First-principles data

compound & case & method & remark & ¹⁷O quadrupolar coupling constant C_Q [MHz] \\
\hline
amorphous In-Ga oxide (In:Ga = 1:5) & O atom (bonded to 3 Ga; 2.23 Å from the defect) at an O vacancy holding one H (charge -1; as H on metal; the missing O was bonded to 1 In and 2 Ga; nearest metals Ga at 1.6 Å, In at 1.7 Å, Ga at 2.2 Å, Ga at 3.3 Å and In at 3.4 Å) & HSE06 on r2SCAN geometries & such values missed their lab check; a learned potential made the glass; metals trap two of the electrons, and in HSE06 such forms are almost never as stable as charge +1; includes a lasting rearrangement of the glass & 4.87 \\